Calculated properties

Formula; Case; Functional; Remark; Gibbs energy of the reactant complex relative to the separated reactants (25 °C) [kJ/mol]; Gibbs energy of the first transition state relative to the separated reactants (Si-O forms and H transfer, 25 °C) [kJ/mol]; Gibbs energy of the first intermediate relative to the separated reactants (adduct, 25 °C) [kJ/mol]; Gibbs energy of the second transition state relative to the separated reactants (H transfer, 25 °C) [kJ/mol]; Gibbs energy of the second intermediate relative to the separated reactants (adduct, 25 °C) [kJ/mol]; Gibbs energy of the product complex relative to the separated reactants (25 °C) [kJ/mol]
aqueous-phase oxidation of SiH(GeH₃)(OH)-GeH₃ (a model cluster for SiGe) with H₂SO₅ at the Si-Ge bond; 3 additional explicit water molecules, 1 M preassociated etchant, stepwise oxidation; ωB97M-V/C-PCM//B3LYP-D4; this method missed its lab check; 16.7; 80.5; 61.0; 61.7; 49.2; -438.9